1. Y5Cu [C2/m]: r²SCAN mean atoms-in-molecules (AIM) charge on Y 0.51 e, mean atoms-in-molecules (AIM) charge on Cu -2.10 e
2. TiVGeN [P-3m1]: r²SCAN mean atoms-in-molecules (AIM) charge on Ti 1.49 e, mean atoms-in-molecules (AIM) charge on V 1.29 e, mean atoms-in-molecules (AIM) charge on Ge -0.96 e, mean atoms-in-molecules (AIM) charge on N -1.82 e
3. Ni2IrZn6 [P-3m1]: r²SCAN mean atoms-in-molecules (AIM) charge on Ni -0.17 e, mean atoms-in-molecules (AIM) charge on Ir -0.99 e, mean atoms-in-molecules (AIM) charge on Zn 0.22 e
4. CuMn4AlSe8 [F-43m]: r²SCAN mean atoms-in-molecules (AIM) charge on Cu 0.49 e, mean atoms-in-molecules (AIM) charge on Mn 1.20 e, mean atoms-in-molecules (AIM) charge on Al 2.20 e, mean atoms-in-molecules (AIM) charge on Se -0.94 e
5. Sc4Pd3Au2 [C2/m]: r²SCAN mean atoms-in-molecules (AIM) charge on Sc 1.60 e, mean atoms-in-molecules (AIM) charge on Pd -1.15 e, mean atoms-in-molecules (AIM) charge on Au -1.48 e
6. CoNi12Ge3 [P4/mmm]: r²SCAN mean atoms-in-molecules (AIM) charge on Co 0.27 e, mean atoms-in-molecules (AIM) charge on Ni -0.07 e, mean atoms-in-molecules (AIM) charge on Ge 0.21 e
7. MnTi2Te6 [C2/m]: r²SCAN+rVV10 mean atoms-in-molecules (AIM) charge on Mn 0.87 e, mean atoms-in-molecules (AIM) charge on Ti 1.49 e, mean atoms-in-molecules (AIM) charge on Te -0.64 e
8. MnAu4In [P4/mmm]: r²SCAN mean atoms-in-molecules (AIM) charge on Mn 1.07 e, mean atoms-in-molecules (AIM) charge on Au -0.49 e, mean atoms-in-molecules (AIM) charge on In 0.90 e